DFT results

* As5P3 (P1, #1), P1 ordering, 42% unlike pairs: MS2 (remark: doubtful: it includes the strain energy of another functional's geometry) energy relative to the P1 order with 75% unlike pairs -14.54 meV/atom
* Cs4Se2TeS3 (Cc), P1 order with 38% unlike pairs: PET-MAD-S 1.6 (machine-learned potential) (remark: doubtful: a label or description may not fit the structure that was computed) energy relative to the P1 order with 75% unlike pairs -4.158 meV/atom